Computed values

| crystal | space group | method | result |
|---|---|---|---|
| Ga2In5Mg5 | C2/m | r²SCAN | average Bader charge of Mg 1.41 e; average Bader charge of In -1.08 e; average Bader charge of Ga -0.83 e |
| pyrochlore Tc2Eu2O7 | - | r²SCAN | average Bader charge of Eu 2.00 e; average Bader charge of Tc 2.21 e; average Bader charge of O -1.20 e |
| BiAu10La | Pmmm | r²SCAN | average Bader charge of La 1.83 e; average Bader charge of Au -0.24 e; average Bader charge of Bi 0.59 e |
| LiSH·H2O | C2/m | r²SCAN+rVV10 | average Bader charge of Li 0.90 e; average Bader charge of O -1.32 e; average Bader charge of H 0.39 e; average Bader charge of S -0.74 e |
| AuCo4Hf | F-43m | r²SCAN | average Bader charge of Hf 1.68 e; average Bader charge of Co -0.20 e; average Bader charge of Au -0.89 e |
| Fe2TmSi2 | I4/mmm | r²SCAN | average Bader charge of Tm 1.61 e; average Bader charge of Fe 0.04 e; average Bader charge of Si -0.84 e |
| BiAgYb | P6_3mc | r²SCAN+rVV10 | average Bader charge of Yb 1.34 e; average Bader charge of Ag -0.47 e; average Bader charge of Bi -0.87 e |
| BaB2F8 | C2/m | r²SCAN | average Bader charge of Ba 1.82 e; average Bader charge of B 2.52 e; average Bader charge of F -0.86 e |
| Pt9PdTa2 | P4/mmm | r²SCAN | average Bader charge of Ta 1.87 e; average Bader charge of Pd 0.07 e; average Bader charge of Pt -0.42 e |
| In2CdSrCl6 | P4mm | r²SCAN+rVV10 | average Bader charge of Sr 1.61 e; average Bader charge of Cd 1.23 e; average Bader charge of In 0.81 e; average Bader charge of Cl -0.74 e |
| C12H16N6O10 | P-1 | r²SCAN+rVV10 | average Bader charge of C 0.77 e; average Bader charge of H 0.48 e; average Bader charge of O -1.25 e; average Bader charge of N -0.73 e |
| Y3LaSb4 | Cmmm | r²SCAN+rVV10 | average Bader charge of La 1.57 e; average Bader charge of Y 1.75 e; average Bader charge of Sb -1.70 e |
| Ir5Co | P-62m | r²SCAN | average Bader charge of Co 0.58 e; average Bader charge of Ir -0.12 e |
| Y2NI3 | C2/m | r²SCAN+rVV10 | average Bader charge of Y 1.97 e; average Bader charge of N -1.87 e; average Bader charge of I -0.69 e |
| Ag8TeBr6 | R-3 | r²SCAN+rVV10 | average Bader charge of Ag 0.43 e; average Bader charge of Te -0.35 e; average Bader charge of Br -0.51 e |
| YNi6Zn6 | Immm | r²SCAN | average Bader charge of Y 1.71 e; average Bader charge of Ni -0.37 e; average Bader charge of Zn 0.09 e |
| CuNi3Ge | Cmcm | r²SCAN | average Bader charge of Ni -0.07 e; average Bader charge of Cu 0.06 e; average Bader charge of Ge 0.14 e |
| GaLiK2Sb2 | Ibam | r²SCAN+rVV10 | average Bader charge of K 0.75 e; average Bader charge of Li 0.87 e; average Bader charge of Ga 0.30 e; average Bader charge of Sb -1.33 e |
| FeNi3Se8 | C2/m | r²SCAN+rVV10 | average Bader charge of Ni 0.49 e; average Bader charge of Fe 0.81 e; average Bader charge of Se -0.28 e |
| LaF3 | Pmmn | r²SCAN | average Bader charge of La 2.40 e; average Bader charge of F -0.80 e |
| Rb4CuAgP2 | C2/m | r²SCAN+rVV10 | average Bader charge of Rb 0.72 e; average Bader charge of Cu -0.08 e; average Bader charge of Ag -0.23 e; average Bader charge of P -1.29 e |
| Nb7S12 | C2/m | r²SCAN+rVV10 | average Bader charge of Nb 1.61 e; average Bader charge of S -0.94 e |
| CsOCN | Ima2 | r²SCAN | average Bader charge of Cs 0.90 e; average Bader charge of C 1.92 e; average Bader charge of O -1.32 e; average Bader charge of N -1.50 e |
| NiS3O9 | Cc | r²SCAN+U | average Bader charge of Ni 1.50 e; average Bader charge of S 3.52 e; average Bader charge of O -1.34 e |
| TiY2Na3Te6 | C2/m | r²SCAN+rVV10 | average Bader charge of Na 0.85 e; average Bader charge of Y 1.86 e; average Bader charge of Ti 1.50 e; average Bader charge of Te -1.30 e |
| Sn2Ga2Se5 | Pna2_1 | r²SCAN+rVV10 | average Bader charge of Ga 1.06 e; average Bader charge of Sn 0.92 e; average Bader charge of Se -0.79 e |
| TaMn2Pt3 | P4/mmm | r²SCAN | average Bader charge of Ta 1.25 e; average Bader charge of Mn 0.92 e; average Bader charge of Pt -1.03 e |
| Zn3IrNi12 | P4/mmm | r²SCAN | average Bader charge of Ni -0.04 e; average Bader charge of Ir -0.50 e; average Bader charge of Zn 0.31 e |
| InAuSr | P-62m | r²SCAN | average Bader charge of Sr 1.37 e; average Bader charge of Au -1.33 e; average Bader charge of In -0.05 e |
| Au3Cu4 | Immm | r²SCAN | average Bader charge of Cu 0.29 e; average Bader charge of Au -0.39 e |
| AgBiCuO4 | Imma | r²SCAN+U | average Bader charge of Ag 0.70 e; average Bader charge of Bi 2.48 e; average Bader charge of Cu 1.19 e; average Bader charge of O -1.09 e |
| Re6P13 | R-3 | r²SCAN | average Bader charge of Re 0.58 e; average Bader charge of P -0.27 e |